r2SCAN+rVV10 run on (2×2)-O/Ru(0001) (0.25 ML, hcp hollow), surface Ru atom (bonded to 9 Ru, and to C and Al of the adsorbate; 1.1 Å below the adsorbate-free surface's top heavy atom) beside reacted AlMe3 (split into C2H6Al (on O and Ru) and CH3 (on Ru)), θ = 0.99 nm⁻² (remark: other products may be lower) finished: Ru-Ru bond length (min) = 2.60 Å, max. Ru-Ru bond distance = 2.74 Å, Ru–C bond length to the adsorbate = 2.52 Å, Ru–Al bond length to the adsorbate = 2.91 Å